Computed values

DFT-PBEsol predicts that the (11-20) facet of LiIr (P-6m2, #187) (film thickness 7.9 Å) has an E_surf of 2.13 J/m2.
PBE+D3(BJ) gives an ultrathin sheet of ZrSeTe (P3m1, #156) (1-layer slab) a nearest-neighbor distance averaged over all atoms of 2.754 Å, a thickness t measured between outermost atomic centres of 3.402 Å and a unit-cell parameter a of 3.830 Å.
revTPSS gives the (111) facet of c-Si (12.6 Å thick hydrogen-passivated film) a conduction band minimum below the vacuum level of 3.87 eV.
rev-vdW-DF2 gives W-site vanadium in WMoTe4 (P-3m1, #164) (1 in every 6 substituted) a unit-cell parameter a of 3.542 Å, a length of lattice vector c of 28.01 Å, an avg. dopant–NN distance (6 neighbors) of 2.695 Å and a volumetric strain based on volume per atom of -0.248 %.
PW91 predicts that the (11-20) surface of WC-type NbN (P-6m2) (8.8 Å film) has a near-Fermi-level density of states (DOS, window half-width ≈ 0.2 eV) of 0.548 states/eV per atom.
PET-OMAD-S (machine-learned potential) gives neutral Cu in an interstitial position (Cu_i) in Ge3Si5 (Amm2, #38) (Ge-rich limit, 32-atom supercell under +1% (100) biaxial strain ({110} of the parent cubic lattice)) a defect formation energy of 1.43 eV.
DFT-HSE06 gives Al substituting for Ge (site 2 of 2) in 4H-GeC (P63mc) (under -2% of biaxial strain in the (0001) plane, 1 in 16) (remark: doubtful) a net spin magnetization integrated over the cell of 0.000 μ_B and a largest atomic spin magnetic moment of 0.000 μ_B.
r2SCAN+rVV10 gives a neutral Sn-on-S antisite (site 1 of 4) in NbW2SnS8 (P-6m2) (36-atom cell, from the pure elements) a defect formation energy of 3.13 eV.
vdW-DF-cx gives TaNbN2 (P321) a near-Fermi-level density of states (DOS, window half-width ≈ 0.4 eV) of 0.124 states/eV per atom.
WC gives the (001) facet of In (I4/mmm, #139) (film thickness 11.2 Å) (remark: doubtful: it includes the strain energy of another functional's geometry) an E_surf of 0.51 J/m2. Experiment gives In (I4/mmm) a mean surface energy of 0.674 J/m² (high temperature, near melting point).
r2SCAN+D3(BJ) gives a sheet of AlSe (C2/m) (2 layers) an effective mass of electrons of 0.38 m0.
DFT-PBE gives the (010) facet of Ag2CuSn (P2_1/m, #11) (film thickness 9.1 Å) a calculated band-gap energy of 0.00 eV.